First-principles data

We ran HSE on Mg₂Cd₂STe₃ (space group Cm, No. 8) and found that its electron band mass is 0.17 m_0.
We ran GGA-PBEsol on Cu2CrInO4 (space group C2/m) (remark: not the ground state) and found that its electron band mass is 0.65 m_0.
We ran GGA-PBEsol on Cd₃ZnSe₃Te (space group Pm, No. 6) and found that its electron band mass is 0.06 m_0.
When Ca2MgS3 (space group P-3m1) is calculated with SCAN+rVV10, the electron band mass is 0.45 m_0.
When Rb₂SeCl₄I₂ (space group I4/mmm, No. 139) is calculated with GGA-PBEsol, the electron band mass is 0.28 m_0.
When In2SnCl2Br2 (space group C2/m) is calculated with rVV10, the electron band mass is 0.48 m_0.
When MgZn3Se4 (space group Pmm2) is calculated with GGA-PBEsol, the electron band mass is 0.11 m_0.
We ran r2SCAN+rVV10 on CaSn₃PbS₅ (space group Imm2, No. 44) (remark: doubtful: the gap is so narrow that the bands may be inverted) and found that its electron band mass is 0.20 m_0.
We ran vdW-DF on GaNbF₆ (space group Fm3̄m, No. 225) and found that its electron band mass is 4.10 m_0.
When BaMgBiH (space group P4/nmm, No. 129) is calculated with HSE, the electron band mass is 0.32 m_0.
When CsRbNa₂S₂ (space group P4mm, No. 99) is calculated with GGA-PBEsol, the electron band mass is 0.27 m_0.
When Li₂CdSnTe₂Se₂ (space group Fmm2, No. 42) is calculated with TASK, the electron band mass is 0.33 m_0.